Simulation summary

When Sc$_2$Ni$_3$Si$_4$ in Cmce is calculated with DFT-PBE, the bulk modulus is 146 GPa.